Calculated properties

spinel ZnFe2O4 (Fd-3m), on the r2SCAN+U structure
functional: r2SCAN0
calculated band gap: 4.34 eV
observed: optical gap = 1.9 eV (spinel, bulk)

1T-PtS2 (P-3m1), on the r2SCAN+rVV10 structure
functional: G0W0@HSE06
calculated band gap: 1.32 eV
observed: band gap = 0.95 eV (layer-type structure)

PbSiO3 (lead metasilicate) (#13)
functional: HSE06, corrected for spin-orbit coupling
calculated band gap: 4.10 eV

trigonal tellurium (#152), on the r2SCAN+rVV10 structure
functional: mTASK
calculated band gap: 0.56 eV
observed: band gap = 0.33 eV (298 K)

BiPS4 (bismuth thiophosphate) (#73)
functional: r2SCAN+rVV10, corrected for spin-orbit coupling
calculated band gap: 1.40 eV

Mn2SiO4 (Pnma)
functional: HSE06+D3
remark: D3 may have made this false
calculated band gap: 3.84 eV

CsGeB3O7 (#33)
functional: B3LYP
calculated band gap: 6.70 eV
observed: band gap = 5.76 eV

wolframite-type magnesium tungstate (#13), on the r2SCAN structure
functional: LC-ωPBE
calculated band gap: 10.45 eV
observed: band gap = 4.06 eV (wolframite, direct, optical absorption)